Task: estimate the DFT-r2SCAN result for CGaTaTi (space group No. 164) (biaxially strained by +1.5% in the (0001) plane) (remark: without LO-TO splitting).
Answer: highest optical phonon frequency at Γ 664 1/cm

Task: estimate the DFT-r2SCAN result for Co2IrAl3 (space group P4/mmm) (remark: without LO-TO splitting).
Answer: highest optical phonon frequency at Γ 425 1/cm

Q: What does SevenNet-l3i5 (machine-learned potential) give for VZrCN (space group R-3m) (remark: without LO-TO splitting)?
A: The highest optical phonon frequency at Γ is 618 1/cm.

Task: estimate the SevenNet-0 (machine-learned potential) result for Lu5O9Y (space group No. 157) (remark: without LO-TO splitting).
Answer: highest optical phonon frequency at Γ 570 1/cm